Computed values

a calculation of effective masses (r2SCAN on HSE06's structure, without spin-orbit coupling) gives Sr2Pb2Al2O7 (P-3m1) an effective hole mass mh* along the direction of smallest mass of 1.11 m_e, a mh* along the heaviest direction of 4.33 m_e, an energy separation between the highest and second-highest valence bands at the VBM k-point of 0.16 eV, a minimum energy separation to the next conduction band for states near the CBM of 1.78 eV and a minimum energy spacing between the highest and second-highest valence bands near the band edge of 0.09 eV.

r2SCAN+rVV10 predicts that W(BO3)2 (P-3) has an εs of 12.3.

HSE06 gives KLiBeF4 (R3) a computed lowest direct bandgap of 9.24 eV.

HSE06 gives hexagonal Rb3SeS2 (P-62m) a computed bandgap energy of 2.12 eV.